crystal & space group & system & functional & remark & result & experimental value \\
\hline
MnIr$_4$ & I4/m & - & PET-OMat-S (machine-learned potential) & not the ground state & V/N 14.1 Å^3/atom & - \\
Ti3Nb2 & I4/mmm & neutral Nb vacancy, 25-atom cell, Nb-rich & r2SCAN meta-GGA & - & formation enthalpy 1.21 eV & - \\
Sc$_3$NiC$_4$(100) & Immm & d$_{slab}$ = 8.5 Å & WC & - & computed bandgap energy 0.00 eV & bulk Sc3NiC4 (Immm): band gap = 0 eV (a metal, no gap) \\
MnRh2Ga4 & P4/mmm & neutral Ga-on-Rh antisite (site 1 of 2), 28-atom cell & DFT (PBEsol) & doubtful: the cells may be in different spin or electronic states, so their differences needn't come from the stated change & average DOS within approximately ±0.4 eV of the Fermi level 0.447 states/eV per atom; total spin moment per cell 0.000 μB; highest spin magnetic moment among all atomic sites 0.000 μB & - \\